Simulation summary

TaMo3Si2Ge6 (space group Pm), neutral Ta-on-Mo antisite (next to 5 Ge and 4 Si), 24-atom cell, from the pure elements
functional: HSE06
remark: doubtful: it includes the strain energy of another functional's geometry
defect formation energy: 0.19 eV

Y2CoZn (space group P4/mmm), neutral Zn vacancy, 32-atom cell, from the pure elements
functional: PBEsol
defect formation energy: 1.17 eV

Ta2Al (space group I41/amd), (001)-oriented surface, film thickness 12.9 Å
functional: HSE06
remark: doubtful: it includes the strain energy of another functional's geometry
specific surface energy: 2.28 J/m²

TaNbAsP (space group Cm)
functional: r2SCAN+rVV10
average DOS within approximately ±0.4 eV of the Fermi level: 0.200 states/eV per atom

lithium triniobate (space group P1), neutral niobium vacancy defect (site 3 of 3), 36-atom simulation cell
functional: r2SCAN+D3(BJ)
total spin magnetic moment of the cell: 3 μ_B
largest local spin magnetic moment μ_spin: 0.769 μ_B

ZrNi5Al4 (space group P4/mmm), (110)-oriented surface, film thickness 6.1 Å
functional: r2SCAN
electron work function: 4.41 eV

MnCuGa (space group P-62m), (10-10)-oriented surface, film thickness 14.1 Å
functional: PBEsol
specific surface energy: 1.66 J/m²

SrAg2Al5 (space group Immm), neutral Sr vacancy, 32-atom cell
functional: HISS
average DOS within approximately ±0.4 eV of the Fermi level: 0.246 states/eV per atom

Sr2Pt4NiSi3 (space group P-4m2), neutral silicon vacancy defect (5-fold site), 30-atom simulation cell
functional: r2SCAN
average DOS within approximately ±0.4 eV of the Fermi level: 0.615 states/eV per atom

Ag2CdGeS4 (space group I-4)
functional: PBEsol
V/N: 22.3 A^3/atom

zirconium oxide (space group P42/nmc), tungsten substituting for zirconium, sublattice concentration 1/8
functional: r2SCAN
calculated largest E_g near the Fermi energy: 2.622 eV
calculated electronic gap between occupied and empty levels: 1.386 eV
measured: undoped ZrO2 (tetragonal, P42/nmc): band gap 5.8 eV

Fr2KI3 (space group P-3m1)
functional: PET-MAD-S 1.6 (machine-learned potential)
K_0: 10 GPa